[HSE06] UMn2Ge2 (space group #139), under biaxial strain of +1.2% in the (001) plane (remark: doubtful): E_strained − E_unstrained = 2.767 meV per atom, direction-averaged in-plane stress σip (positive for tension) = 1.680 GPa
[rSCAN] GaAlSe2 (space group #140), under biaxial strain of +1.5% in the (001) plane, other dimensions fixed: E_strained − E_unstrained = 1.997 meV per atom, direction-averaged in-plane stress σip (positive for tension) = 0.971 GPa
[LDA] Zr3Au2In (space group #123), +1% strain applied along the [001] axis (remark: doubtful): E_strained − E_unstrained = 0.541 meV per atom
[PET-OMat-S (machine-learned potential)] ilmenite-type zinc metatitanate (space group #148), +0.5% strain applied along the [0001] axis: E_strained − E_unstrained = 0.157 meV per atom, uniaxial stress (+ tensile, − compressive) = 0.912 GPa
[EAM (force field)] B11 TiAg (space group P4/nmm), +1.6% uniaxial strain along [110], other dimensions held: E_strained − E_unstrained = 1.579 meV per atom, uniaxial stress (+ tensile, − compressive) = 1.683 GPa
[r2SCAN] Zr6MoWN12 (space group #8), +1% strain applied along the [010] axis: E_strained − E_unstrained = 1.201 meV per atom, uniaxial stress (+ tensile, − compressive) = 3.312 GPa
[PET-MAD-S 1.6 (machine-learned potential)] D022 NbPd3, under biaxial strain of +1.2% in the (001) plane: E_strained − E_unstrained = 3.545 meV per atom, direction-averaged in-plane stress σip (positive for tension) = 3.065 GPa
[r2SCAN] PtZr3S6Se2 (space group #166), +0.8% strain applied along the [0001] axis: E_strained − E_unstrained = 0.301 meV per atom, uniaxial stress (+ tensile, − compressive) = 0.576 GPa